Within rev-vdW-DF2, an ordered monolayer of the silanetriol C6H8O3Si (O-H* + R-Si(OH)3 → O-Si(OH)2R* + H2O, R = phenyl) on (0001) face of α-quartz (SiO$_{2}$) carrying 9.7 geminal silanol groups per square nanometre (3.25 molecules per square nanometre, with 2 in the computational cell) (remark: this kind of calculation missed its lab check; the silanes aren't cross-linked) is found to have a monolayer thickness (from the uncoated surface's top atom to the molecules', not counting H) of 5.5 Å. A Ga atom (bonded to 4 O; 3.36 Å from the defect) at interstitial H (charge -1; as H on metal; nearest metals Ga at 1.9 Å, In at 1.9 Å, Ga at 3.2 Å, Ga at 3.2 Å and Ga at 3.4 Å) in InGaZnO$_{4}$ in the amorphous phase was studied in r2SCAN meta-GGA (remark: not checked against measurements; a learned potential made the glass; usually not the lowest form at this charge; includes a lasting rearrangement of the glass; without the cell's charged background, about 0.2 eV higher per unit of positive charge; with the core hole its sign may differ), where its initial-state Ga 1s binding-energy shift (relative to its element's mean in the defect-free film) equals -0.19 eV and its initial-state Ga 1s binding-energy shift (relative to the same atom without the defect) equals -0.02 eV.